First-principles data

r2SCAN+rVV10 with HSE06 band edges gives Ti2O (01-11) on CuBS2 (110) (remark: this method failed a lab check: a barrier's change between two metals on one substrate) an electron Schottky barrier of 1.08 eV and a hole Schottky barrier of 1.66 eV.
DFT-HSE06 predicts that La substituting for Ni at the NiSi(100)/Si(111) interface (1.3×10¹⁴ atoms/cm²) (remark: another sort of site lies lower; an idealized interface; the same calculation in r2SCAN failed its lab check) has an electron injection barrier at the contact of 0.37 eV and a barrier height for hole injection from the contact of 0.78 eV.
r2SCAN+rVV10 with HSE06 band edges gives W2C (101) on Cs2SnCl6 (111) (remark: this method failed a lab check: a barrier's change between two metals on one substrate) an electron Schottky barrier of 0.04 eV and a hole Schottky barrier of 3.88 eV.
r2SCAN+rVV10 with HSE06 band edges predicts that Hf (10-10) on Bi2MgO6 (100) (remark: this method failed a lab check: a barrier's change between two metals on one substrate) has an electron Schottky barrier of -1.35 eV and a hole Schottky barrier of 2.42 eV.
r2SCAN with HSE06 band edges gives RhGa/GaAs (110) (remark: this method failed its lab check) an electron Schottky barrier of 0.70 eV and a hole Schottky barrier of 0.53 eV.
r2SCAN+rVV10 with HSE06 band edges gives TiAl (101)/LiF (001) an electron Schottky barrier of 4.87 eV.
r2SCAN+rVV10 with HSE06 band edges gives TiN (001)/LaAlO3 (11−20) an electron Schottky barrier of 0.71 eV.
r2SCAN+rVV10 with HSE06 band edges gives Lu (0001) on BaHfN2 (001) (remark: this method failed a lab check: a barrier's change between two metals on one substrate) an electron Schottky barrier of 0.07 eV and a hole Schottky barrier of 2.07 eV.